First-principles data

- GaAs, Mg–S defect pair (Mg$_{\mathrm{Ga}}$–S$_{\mathrm{As}}$), charge 0, C3v symmetry: PBEsol at r2SCAN's lattice S–Ga separation averaged over 3 neighbours of the defect's sulfur atom (64-site supercell, single-k-point sampling) 2.442 Å, length of the Mg–S bond at the defect center in a supercell of 64 lattice sites with single-k-point sampling 2.491 Å